Task: estimate the r2SCAN+rVV10 result for AgMg3Se4 (I-42m, No. 121).
Answer: intermediate-to-maximum principal plasma frequency ratio 1, fraction of incident solar radiation absorbed by a flat surface 80 %, visible light transmittance of a film 10 nm thick 94 %, plasmonic figure of merit −ε′/ε″ at 633 nm 0.00, 633 nm reflectivity 8 % and difference in reflectivity between polarization directions at a wavelength of 633 nm 6 points

Q: What does r2SCAN+U give for RbO3 (P21/c, No. 14)?
A: The computed energy gap is 1.65 eV.

Q: What does r2SCAN+rVV10 give for CsGaS2-mC16?
A: The net magnetic moment μ is 0.00 Bohr magnetons per atom.

Q: What does r2SCAN give for Zr3BN (Cmcm, No. 63)?
A: The V/N is 15.0 Å³/atom.

Task: estimate the r2SCAN result for Hf4BN2 (Cmcm).
Answer: spectral width of the hyperbolic region 0.00 eV, chroma √(a*² + b*²) 8, color coordinate L* 75, redness (a*) 3, color coordinate b* 8 and smallest principal plasma frequency ħω_p 2.80 eV

Task: estimate the r2SCAN+D4 result for Ac2Ge2Te (10-14) (R-3m, No. 166).
Answer: surface energy per unit area 0.86 J/m2

Q: What does DD-r2SCANH give for ScAl3N4 (Amm2, No. 38)?
A: The computed energy gap is 4.86 eV.

Q: What does r2SCAN give for ZnMo8O10 (I41md)?
A: The crystal density is 7.64 g/cm^3, the formation energy ΔEcp relative to the most competing phases is -13 meV/atom, the cohesive energy of the solid is 5.64 eV atom⁻¹ and the density of states at the Fermi level is 0.10 per eV per atom.

Experimentally, FeAl (Pm-3m) has a Young's modulus of 260 GPa.
Task: estimate the r2SCAN result for FeAl (P4/mmm, No. 123).
Answer: G-modulus 57 GPa and modulus of elasticity 146 GPa

In the lab, SrAg2Si2 (I4/mmm) shows a density of 5.94 g/cm³ (ThCr2Si2 type, X-ray density, X-ray diffraction).
Task: estimate the r2SCAN result for SrAg2Si2 (I4/mmm, No. 139).
Answer: crystal density 5.92 g/cm^3, formation energy ΔEcp relative to the most competing phases 7 meV/atom and density of states at the Fermi level 0.27 per eV per atom

Task: estimate the r2SCAN+rVV10 result for Be2Ge2SbP3 (C2, No. 5).
Answer: net magnetic moment μ 0.00 Bohr magnetons per atom

Q: What does r2SCAN give for garnet-type Ca3Ge3V2O12?
A: The crystal density is 4.48 g/cm^3, the formation energy ΔEcp relative to the most competing phases is -40 meV/atom and the cohesive energy of the solid is 5.68 eV atom⁻¹.

Q: What does r2SCAN give for Ir3S8 (R-3, No. 148)?
A: The net magnetic moment μ is 0.00 Bohr magnetons per atom.

Q: What does r2SCAN give for Zr3ZnC (Cmcm, No. 63)?
A: The phonon-limited electrical resistivity at 300 K in the lowest-resistivity direction is 35.32 uOhm cm.

Task: estimate the r2SCAN result for Co2AlO4 (Imma, No. 74).
Answer: net magnetic moment μ 0.00 Bohr magnetons per atom

Q: What does phonons alone in r2SCAN, at 300 K give for Sr2Cu5Al5 (Cmmm, No. 65) (spin-orbit: if heavy)?
A: The ρph(300 K) from r2SCAN with any SOC correction is 17.13 uOhm cm and the electronic mean free path ℓ at T = 300 K from r²SCAN, with any spin–orbit coupling correction included is 8.9 nm.